At the r²SCAN level, a substitutional aluminum impurity at the platinum site (site 2 of 4) in Pt9SbSn2 [#123] (1 in 18) shows a density of electronic states g(E) within roughly 0.4 eV on either side of the Fermi level of 0.450 states/eV per atom. At the r²SCAN level, a neutral Ga vacancy (site 1 of 3) in Y2ZnGa3 [P3m1] (24-atom cell) shows a density of electronic states g(E) within roughly 0.4 eV on either side of the Fermi level of 0.454 states/eV per atom. According to GGA-PBEsol, S2Sc3 [#166] has a density of electronic states g(E) within roughly 0.4 eV on either side of the Fermi level of 0.803 states/eV per atom. At the BLYP level, Cd substituting for Mg (site 2 of 3) in Mg6LaCu2 [P4/mmm] (1 in 24) shows a density of electronic states g(E) within roughly 0.4 eV on either side of the Fermi level of 0.542 states/eV per atom. According to r2SCAN+SOC, a neutral Ta vacancy (site 2 of 2) in HfTa4Nb2C7 [C2/m] (28-atom cell) has a density of electronic states g(E) within roughly 0.4 eV on either side of the Fermi level of 0.250 states/eV per atom. At the HSE level, Ba2AuCu [Amm2] shows a density of electronic states g(E) within roughly 0.4 eV on either side of the Fermi level of 0.597 states/eV per atom. At the r²SCAN level, BaO4Pd3 [#223] shows a density of electronic states g(E) within roughly 0.4 eV on either side of the Fermi level of 0.273 states/eV per atom. According to r2SCAN+rVV10, a substitutional tantalum impurity at the molybdenum site (8-fold site) in CoMo3V4 [#123] (1 in 12) has a density of electronic states g(E) within roughly 0.4 eV on either side of the Fermi level of 0.828 states/eV per atom, a degree of spin polarisation around EF of 19.83 %, a total spin magnetic moment of the cell of 5.385 Bohr magnetons and a largest single-site spin moment (m_max) of 1.517 Bohr magnetons.